DFT results

Crystal; Symmetry; System; Theory; Remark; Result
CoFe; P21/m; -; r²SCAN; doubtful: it includes the strain energy of another functional's geometry; formation energy per atom -0.1 eV atom⁻¹
Be3MgO4; I-42m; -; PBE+D3(BJ); doubtful; hole conductivity effective mass (directional harmonic mean) 1.103 m_0
ordered Sc0.5In0.5N; R-3m; -; LDA; -; hole conductivity effective mass (directional harmonic mean) 0.410 m_0
HfWZr2Si4; Pm; -; PBEsol; -; mean bond length between the Zr site and its 7 nearest neighbours 2.706 Å
ordered Ba0.5Sr0.5Hf0.5Ti0.5O3; Pmmm; -; PBE+U; doubtful; hole conductivity effective mass (directional harmonic mean) 1.243 m_0
CsHfF3; Pm-3m; -; CHGNet 0.3.0 (machine-learned potential); -; V/N 18 Å^3/atom
Cu2CdTiTe4; I-42m; -; PET-OMat-S (machine-learned potential); without LO-TO splitting; highest phonon wavenumber at q = 0 (without LO–TO splitting) 274 1/cm
ZrSn4S10; P-3m1; +0.8% biaxial strain in the (0001) plane; PET-OMat-S+D3(BJ) (machine-learned potential); -; "strain energy 1.376 meV atom⁻¹; average in-plane normal stress (+ tensile, − compressive) 1.168 GPa"
D022 TaAl3; I4/mmm; -; LDA; -; density of states within about 0.2 eV of the Fermi energy 0.145 states/eV per atom
PbCdSeTe; R3m; -; PBE+D3(BJ); -; formation energy per atom -0.2 eV atom⁻¹
NbVO5; Cm; -1.2% (001) biaxial strain; PET-MAD-S 1.6 (machine-learned potential); -; "strain energy 3.514 meV atom⁻¹; average in-plane normal stress (+ tensile, − compressive) -3.499 GPa"
ordered In0.5Ga0.5Se0.75Te0.25; P3m1; -; MACE-MPA-0+D3(BJ) (machine-learned potential); -; elastic constant C44 11.80 GPa